| formula | system | functional | remark | result |
|---|---|---|---|---|
| m-hafnium dioxide | defect pair of a missing O atom and the H interstitial, at the O site with 3 Hf neighbors (average distance 2.08 Å), spin moment 1 μB in the 0 charge state and 0 μB in the -1 charge state, with the -1 charge state in a metastable structure | DD-r²SCAN | one charge is never the lowest (negative U); the host also self-traps holes; such values missed their lab check | vertical emission energy for recombination of a valence band hole with the defect in charge state -1 4.01 eV |
| α-cristobalite SiO2(101) with 4.9 single silanols per nm² | reaction O-Co(C5H5)* + MeOH → O-Co(OMe)* + CpH (co-reactant's ligand exchange; following O-H* + CoCp2 → O-Co(C5H5)* + CpH; the grafted Co is bonded to one O and one OH of the surface), 1.63 nm² cell | transition-state theory on r²SCAN+rVV10 | this method missed its lab check on barriers; a spin crossing wasn't calculated; its electronic state is in doubt; the products lie above the transition state; the reference surface isn't in its lowest form; the reference surface relaxed to a lower form | log10 k_ads→TS (k in s⁻¹) at 100 °C 1.3; log10 k_ads→TS (k in s⁻¹) at 200 °C 3.8; log10 k_ads→TS (k in s⁻¹) at 300 °C 5.4; log10 k_ads→TS (k in s⁻¹) at 400 °C 6.5 |